First-principles data

Task: estimate the r²SCAN+rVV10 result for HfTe3(001) on top of Sc2O3(110).
Answer: shortest distance across the interface 3.19 Å and interfacial dipole -0.0692 eV

Task: estimate the r²SCAN result for tetragonal dimolybdenum boride.
Answer: work of adhesion to the (001) face of MgO calculated with the r²SCAN meta-GGA 0.67 J m-2, r2SCAN interfacial energy with MgO(001) 3.62 J m-2 and r2SCAN ratio of work of adhesion on MgO(001) to work of cohesion 0.10